DFT results

r2SCAN+U predicts that monoclinic NaYNiRuO<sub>6</sub> (Pc, monoclinic) (element: Na) has an average deinsertion voltage V<sub>av</sub> (100% of Na removed) of 4.33 V.